Q: What does r²SCAN+rVV10 give for AlAuSe2 (Ibam)?
A: The bulk modulus is 28 GPa.

Task: estimate the r²SCAN+rVV10 result for BiInS2 (C2/m).
Answer: elastic constant (C11) 161 GPa, elastic constant (C12) 24.7 GPa, elastic constant (C13) 21.1 GPa, elastic constant (C22) 83.2 GPa, elastic constant (C23) 31.7 GPa and elastic constant (C33) 69.8 GPa

Q: What does r²SCAN+rVV10 shifted to the HSE06 gap give for Cs3SbBr6 (P42/m)?
A: The refractive index at 589 nm (across c) is 2.07 and the refractive index at 589 nm (along c) is 2.06.

Q: What does r2SCAN give for LaY2Ag4Sn4 (Immm)?
A: The elastic constant (C11) is 127 GPa, the elastic constant (C12) is 56.6 GPa, the elastic constant (C13) is 47.6 GPa, the elastic constant (C22) is 123 GPa, the elastic constant (C23) is 50.9 GPa and the elastic constant (C33) is 139 GPa.